Simulation summary

Q: What does r2SCAN give for Cu_In in trigonal InSiTe3 in P-31m (1 of 6 replaced) (remark: doubtful: it includes the strain energy of another functional's geometry)?
A: The substitutional energy is 1.98 eV.

Task: estimate the PBEsol result for Mo substituting for Zr (3-fold site) in Zr3GeN2 in P63/mmc (1 in 18).
Answer: substitutional energy 2.05 eV

Task: estimate the HSE06 result for Rb_Ba (site 3 of 3) in 6H-Ba4Ta2O9 in P6_3/m (1 of 8 replaced).
Answer: substitutional energy 4.68 eV

Task: estimate the LAK result for C_N (next to 2 Mg and 4 Zr) in tetragonal MgZr4N5 in I4/m (1 of 15 replaced) (remark: doubtful: it includes the strain energy of another functional's geometry).
Answer: substitutional energy 2.12 eV

Task: estimate the PBEsol result for In substituting for Ga in WNi6Ga in P4/mmm (1 in 4).
Answer: substitutional energy 0.99 eV

Q: What does HSE06 give for B substituting for C (site 1 of 2) in Ti5C3P2 in R-3m (1 in 12)?
A: The substitutional energy is 0.93 eV.

Q: What does PBEsol give for Nb_Ti (next to 4 Al and 8 Ti) in tetragonal Ti5Zn2Al in I4/mmm (1 of 20 replaced) (remark: doubtful: it relaxed to a cell whose proportions differ from the given one's by over 8%)?
A: The substitutional energy is 0.12 eV.

Task: estimate the vdW-DF2 result for Li_Cu in orthorhombic SrCu2O3 in Cmmm (1 of 12 replaced) (remark: doubtful: it includes the strain energy of another functional's geometry).
Answer: substitutional energy -2.30 eV

Task: estimate the r2SCAN result for Ti substituting for Zr in ZrTa2Si2 in P4/mbm (1 in 6).
Answer: substitutional energy -0.07 eV

Task: estimate the LDA result for In_Zn (site 3 of 4) in orthorhombic Zn6SSe5 in Pmm2 (1 of 24 replaced) (remark: doubtful: it includes the strain energy of another functional's geometry).
Answer: substitutional energy 1.57 eV

Task: estimate the BEEF-vdW result for W_V in orthorhombic MgVO3 in Cmcm (1 of 8 replaced) (remark: doubtful: it includes the strain energy of another functional's geometry).
Answer: substitutional energy 3.18 eV

Task: estimate the PET-OMat-S (machine-learned potential) result for V substituting for Mn in hexagonal MnCoGe in P63/mmc (1 in 12).
Answer: substitutional energy -0.22 eV

Task: estimate the LDA result for Ga_Ge (site 3 of 3) in monoclinic Co7NiSiGe3 in Pm (1 of 6 replaced) (remark: doubtful: it includes the strain energy of another functional's geometry).
Answer: substitutional energy 0.18 eV

Q: What does LDA give for Al substituting for Si (site 2 of 4) in Sn2GeSi2 in P1 (1 in 12) (remark: doubtful: it includes the strain energy of another functional's geometry)?
A: The substitutional energy is 0.30 eV.

Task: estimate the r2SCAN+rVV10+SOC result for Sn_Ge in monoclinic SrGeP2O8 in C2/m (1 of 4 replaced) (remark: doubtful: it includes the strain energy of another functional's geometry).
Answer: substitutional energy -0.08 eV

Q: What does PBEsol give for Cr substituting for Fe in CaFeNiSi2 in I-4m2 (1 in 5)?
A: The substitutional energy is 0.78 eV.

Q: What does r2SCAN give for Pb_Nb in trigonal diniobium carbide (Nb2C) in P-3m1 (1 of 18 replaced)?
A: The substitutional energy is 3.77 eV.

Q: What does r2SCAN+rVV10 give for N_S (site 2 of 3) in monoclinic NbW3S3Se5 in Pm (1 of 6 replaced)?
A: The substitutional energy is 1.77 eV.

Task: estimate the SCAN+rVV10 result for Si_B in tetragonal Li2AlBS4 in I-4 (1 of 8 replaced) (remark: doubtful: it includes the strain energy of another functional's geometry).
Answer: substitutional energy 1.54 eV

Task: estimate the r2SCAN result for Li substituting for Pd (site 1 of 5) in NbPd14Zn in P4/mmm (1 in 28).
Answer: substitutional energy -0.92 eV

Task: estimate the rev-vdW-DF2 result for W substituting for Ti in Hf2TiInN in P4/mmm (1 in 6) (remark: doubtful: it includes the strain energy of another functional's geometry).
Answer: substitutional energy 1.67 eV

Task: estimate the optB88-vdW result for Bi substituting for Y (next to 6 Se) in Y4Se3S in Pm-3m (1 in 16) (remark: doubtful: it includes the strain energy of another functional's geometry).
Answer: substitutional energy 3.87 eV

Task: estimate the r2SCAN result for P substituting for Se in Ge4SeTe3 in Cm (1 in 4).
Answer: substitutional energy 0.96 eV

Q: What does PBEsol give for Ca_Ti in NiAs-type titanium monoselenide (1 of 18 replaced)?
A: The substitutional energy is 0.19 eV.

Task: estimate the MACE-MPA-0+D3(BJ) (machine-learned potential) result for Br_S (site 3 of 4) in rhombohedral Cd4Zn3S4Se3 in R3m (1 of 12 replaced).
Answer: substitutional energy 0.27 eV

Q: What does rev-vdW-DF2 give for Ag_Ni in orthorhombic Hf2TiNi4Si4 in Immm (1 of 12 replaced) (remark: doubtful: it includes the strain energy of another functional's geometry)?
A: The substitutional energy is 2.15 eV.

Task: estimate the r2SCAN result for S_Se (6-fold site) in orthorhombic CsCuZrSe3 in Cmcm (1 of 18 replaced).
Answer: substitutional energy -0.32 eV

Task: estimate the SOGGA11 result for Ru_V in β-copper(II) orthovanadate (1 of 4 replaced) (remark: not the ground state; doubtful: it includes the strain energy of another functional's geometry).
Answer: substitutional energy 5.13 eV

Task: estimate the PBEsol result for Si_Al in monoclinic Hf4AlGe7 in C2 (1 of 4 replaced).
Answer: substitutional energy 0.06 eV

Task: estimate the PBEsol result for Ni_Co (8-fold site) in tetragonal Co4Ga3Ge in P4/mmm (1 of 16 replaced).
Answer: substitutional energy -0.11 eV

Task: estimate the LDA result for F substituting for O in SrCu7O12 in Im-3 (1 in 24) (remark: doubtful: it includes the strain energy of another functional's geometry).
Answer: substitutional energy -1.76 eV

Task: estimate the PBEsol result for Mn_Ge (site 3 of 3) in triclinic CaGe2O5 (1 of 8 replaced).
Answer: substitutional energy 1.20 eV